Calculated properties

r2SCAN+rVV10 run on FeLa₂LiO₆ in R-3, lutetium substitutional on lanthanum, 1 out of 8 (remark: not the ground state) finished: net magnetic moment of the simulation cell (spin only) = 12 μB, largest single-site spin moment (m_max) = 2.441 μB